DFT results

RPBE predicts that fcc Cu Σ3(111)[1-10] symmetrical tilt grain boundary with Li solute (solute coverage of one atom per 0.66 nm²) (remark: only its sign in r2SCAN was checked against measurements) has a Δ(2γ_int) per solute atom in the Rice-Wang model, solute in the as-cleaved position (negative = embrittling) of -0.19 eV. DFT (r2SCAN) gives Co_Al at an (a+c)-type threading mixed dislocation in AlN (P6_3mc) (Burgers vector b = 1/3⟨11-23⟩, ξ ∥ [0001], glide plane (1-100), most stable core structure found, defect spacing of 10.0 Å along the dislocation line) (remark: this method missed its lab check in Si; may not be converged with the cell's size) a defect–dislocation interaction energy, attraction counted as positive, Fermi energy 0.9 eV above the valence band edge of 1.95 eV and a defect–dislocation interaction energy, attraction counted as positive, Fermi energy 3.58 eV above the valence band edge of 1.99 eV. r2SCAN+rVV10 gives the band of the Hf-O stretch of O bonded to Hf and Si (mixed with the antisymmetric Hf-O stretch of O bonded to three Hf and Si; one mode per cell) at the reacting site after the step O-H* + Si2Cl6 → O-Si(SiCl3)Cl2* + HCl (SiCl3 = trichlorosilyl) on hydroxylated m-HfO2(-111) surface (OH coverage: 2.3 nm⁻² terminal, 2.3 nm⁻² bridging) (cell area 1.3 nm²) (remark: the product may have lower forms) an average interatomic distance in the bonds that stretch of 2.049 angstrom, a longitudinal interatomic force constant (Cartesian IFC) of the bond of 9.8 eV/Å² and a fraction of the band's vibrational character from the assigned motion of 56 %. r2SCAN-D4//ωB97X-D3(BJ) gives the gas-phase dissociation Co(CO)2(NO)(thf) → Co(CO)(NO)(thf) + CO (thf: tetrahydrofuran) (remark: not checked against measurements) a bond dissociation energy (BDE) at 0 K of 1.55 eV. RPBE//rev-vdW-DF2 gives the AlH(CH3)2 adsorbate on the Al/Sc-terminated Al3Sc(111) slab with a pre-existing Sc adlayer of 10.3 atoms nm⁻² (surface cell area 1.16 nm²) (remark: the same calculation in rev-vdW-DF2 missed its lab check on clean surfaces; the program warned about an electronic state; it may split as it lands) a binding energy to the surface (negative if bound) of -1.97 eV. B3LYP-D4/C-PCM gives the first intermediate in the aqueous cleavage of the Si-Si bond of SiH-Si at a corner of a ten-atom cage cut from silicon and capped with H, as on a (111) face (a cluster model of silicon) by OH⁻ with N(CH3)4⁺ (3 further explicit waters, etchant at 1 mol/L, its parts already together, associative path; at this point: adduct) a distance between the central Si and the leaving Si of 2.336 angstrom, a length of the new Si-O bond of 1.789 angstrom and an angle subtended at the central atom by the added group and the leaving group of 97 deg. PBEsol on HSE06 geometries gives an O vacancy (charge +2; 4.9 Å into the amorphous SiO2 from the interface; nearest its centre are O at 2.1 Å, Si at 2.2 Å and Si at 2.3 Å) in a stack of monoclinic HfO2(001) on amorphous SiO2 (remark: atoms' shifts narrowly missed their lab check; one small model of the interface) an initial-state O 1s XPS shift produced by the defect at a single atomic site 2.1 Å from its center of 2.94 eV, an initial-state Si 2p XPS shift produced by the defect at a single atomic site 2.2 Å from its center of 2.97 eV, an initial-state Si 2p XPS shift produced by the defect at a single atomic site 2.3 Å from its center of 2.97 eV, a defect-induced O 1s core-level binding energy shift (initial-state approximation, single atom at 2.4 Å from the defect centre, lower-valued of 2 groups there) of 2.97 eV, an initial-state O 1s core-level shift (CLS) in binding energy due to the defect for a single atom at 2.4 Å from its centre (higher in value of 2 inequivalent sites there) of 3.03 eV and an initial-state O 1s XPS shift produced by the defect at a single atomic site 2.7 Å from its center of 2.63 eV. transition-state theory on r2SCAN+rVV10 with PBEsol's prefactor predicts that a stepped V(110) surface with a single Bi adatom at a close-packed step (remark: this method missed its lab check on barriers; the search for paths was incomplete; the adatom is metastable, as it's lower once it enters or rearranges the surface) has a hopping rate per path for step descent at 25 °C of 1.2e-06 s⁻¹, a hopping rate per path for step descent at 100 °C of 0.0051 s⁻¹, a hopping rate per path for step descent at 250 °C of 72 s⁻¹ and a hopping rate per path for step descent at 400 °C of 14000 s⁻¹.